At the optB86b-vdW on r2SCAN geometries level, a Si interstitial defect in W2N (tungsten nitride) [I41/amd] (remark: not checked against measurements; the host's order may not be its lowest; a lower, disordered structure isn't counted) shows a Si defect formation energy (reference: elemental bulk Si) of 4.18 eV.
At the r2SCAN on HSE06 geometries level, a C interstitial defect in monoclinic Ga2O3 (charge +1, spin 1/2, about C1 symmetry, nucleus: Ga with 3 O at 1.82 to 1.86 Å and 1 C at 1.89 Å, 1.89 Å from the atom with the most spin) (remark: this charge is never the stable one; the sign means little, as η is near 1) shows a ⁶⁹Ga nuclear quadrupole coupling eQV_zz/h of -33.1 MHz.
According to HSE, O interstitial (O_i) near the interface, m-HfO2(001) on a-SiO2 (0.3 Å into the monoclinic HfO2 from interface 2, bonded to 2 Si at charge +2, bonded to 2 Si at charge -2) (remark: one site in one model; the defect moves or rebonds away from this site; its depth differs with its charge; this method missed its lab check) has an effective correlation energy U_eff at charge state +1 of 0.38 eV and an effective correlation energy U_eff at charge state 0 of 1.32 eV.
At the r²SCAN level, a Pt-for-Zr substitution in m-ZrO2 (total magnetic moment 0 μB for q = -2 and 1 μB for q = -3) (remark: one charge is never the lowest (negative U); one charge would lose its carrier to a band; such values missed their lab check) shows a lattice relaxation energy in charge state -2, starting from the relaxed structure of charge state -3 of 1.45 eV, a Huang–Rhys factor on the q = -2 potential energy surface, starting from the q = -3 structure of 29, an effective phonon energy at charge -2, -2/-3 configuration coordinate of 45 meV and an effective phonon energy at charge -3, -2/-3 configuration coordinate of 34 meV.
According to HSE06 on r2SCAN geometries, an O atom (bonded to 3 In and 1 Ga; 3.51 Å from the defect) at interstitial H (charge -1; as H on metal; nearest metals Ga at 1.5 Å, Ga at 2.5 Å, Ga at 2.7 Å, In at 2.9 Å and In at 3.2 Å) in amorphous In-Ga-Zn oxide (In:Ga:Zn = 2:3:1) (remark: such values missed their lab check; a learned potential made the glass; usually not the lowest form at this charge) has a ¹⁷O quadrupole coupling constant (C_Q) of 2.24 MHz.
According to G0W0@ωB97X-D3(BJ)//ωB97X-D3(BJ), gaseous Cu(acac)2 (name: bis(acetylacetonato)copper) (remark: not checked against measurements) has a binding energy of occupied level 31, counted from the highest, with levels of like energy grouped of 14.2 eV, a binding energy of occupied level 32, counted from the highest, with levels of like energy grouped of 14.3 eV, a binding energy of occupied level 33, counted from the highest, with levels of like energy grouped of 14.3 eV, a binding energy of occupied level 34, counted from the highest, with levels of like energy grouped of 14.3 eV, a binding energy of occupied level 35, counted from the highest, with levels of like energy grouped of 14.7 eV and a binding energy of occupied level 36, counted from the highest, with levels of like energy grouped of 14.8 eV.
According to transition-state theory with Eckart tunneling on r2SCAN-D4//ωB97X-D3(BJ), the gas-phase oxidative addition of Si2H6 to Cu(acac) to form Cu(SiH3)2(acac) (acac: acetylacetonate) (remark: the same calculation in ωB97M-V missed its lab check on rates; in ωB97M-V at 300 °C it's limited by collisions, so only an upper bound; overstated, as the saddle lies below the reactants; may be far slower at low pressure) has a decadic logarithm of the reaction rate constant in cm³ per molecule per second at 100 °C in the high-pressure limit of -9.5, a decadic logarithm of the reaction rate constant in cm³ per molecule per second at 200 °C in the high-pressure limit of -9.4, a decadic logarithm of the reaction rate constant in cm³ per molecule per second at 300 °C in the high-pressure limit of -9.4 and a decadic logarithm of the reaction rate constant in cm³ per molecule per second at 400 °C in the high-pressure limit of -9.4.
According to r2SCAN on HSE06 geometries, a Ca-for-Al substitution adjacent to a B-for-Al substitution in 2H-AlN (charge 0, spin 1/2, about Cs symmetry, nucleus: B with 3 N at 1.44 to 1.54 Å, part of the defect, 2.84 Å from the atom with the most spin) has a boron-11 quadrupole coupling constant (QCC) of 3.39 MHz and a ∫(ρ↑ − ρ↓) dV over the atom's Voronoi cell of -0.003 electrons.